the reaction N2H4* → NH2NH* + H* on Ir(111) precovered with 1.9 (Cp) per nm², 1.61 nm² cell by harmonic transition-state theory on r2SCAN+rVV10//rev-vdW-DF2 (remark: the same calculation in rev-vdW-DF2 missed its lab check on clean surfaces' barriers; the layer has a lower arrangement that the search missed; any barrier to entering the layer is left out) -> log10 of the reactive uptake coefficient at 300 °C, excluding site blocking by the layer 0.0